GGA-PBEsol run on ordered W0.5Mo0.5N in Pmm2, #25, uniaxially strained by -1% along [100] finished: calculated band gap E_g = 0.0 eV
GGA-PBEsol run on MgZr2O5 in Cmcm, +0.75% biaxial strain in the (001) plane (remark: doubtful) finished: hole conductivity effective mass (directional harmonic mean) = 1.103 m_e
r²SCAN run on ordered Sc0.8Ga0.2N in Immm, #71, keeping the Sc4InN5 lattice finished: hole conductivity effective mass (directional harmonic mean) = 0.416 m_e, modulus of rigidity (Hill average) = 118.5 GPa, isotropic Young's modulus in the Voigt–Reuss–Hill (VRH) scheme = 288.4 GPa, Poisson's ratio from the Hill-averaged bulk and shear moduli = 0.216, longitudinal wave velocity of the polycrystalline aggregate = 8.473 km s⁻¹
PET-OMAD-S (machine-learned potential) run on ordered AlP0.875As0.125 in Cm, #8 finished: V/N = 21 Å³/atom
GGA-PBEsol run on KMgScN2 in P-4m2, #115 finished: m_e* = 0.40 m_e
GGA-PBEsol run on rock-salt VC in Fm-3m finished: near-Fermi-level density of states (DOS, window half-width ≈ 0.2 eV) = 0.543 states/eV per atom, mean carrier speed at the Fermi energy = 4.831 10⁵ m/s
HSEsol run on ordered Ge0.5Si0.5O2 in Cmmm, #65 finished: calculated band gap E_g = 5.0 eV
GGA-PBE run on LiLaPbP2 in Pmmm, #47, uniaxially strained by +1.5% along [100] finished: near-Fermi-level density of states (DOS, window half-width ≈ 0.2 eV) = 0.301 states/eV per atom, elastic strain energy = 1.472 meV per atom, uniaxial stress σ (positive in tension) = 1.391 GPa
PBE+U run on NaV2Cr3O8 in Cm, #8 finished: net magnetization = 0.2 μB/atom
r²SCAN run on FeAsS in P2_1/c, #14, -4.5% isotropic strain within the (100) plane (remark: doubtful) finished: m_e* = 1.99 m_e
GGA-PBE run on AuCr2MnO4 in C2/m finished: calculated band gap E_g = 0.0 eV
MACE-MPA-0 (machine-learned potential) run on Sb2AlNP2 in P3m1, #156 (remark: doubtful: it relaxed to a cell whose proportions differ from the given one's by over 8%) finished: V/N = 24 Å³/atom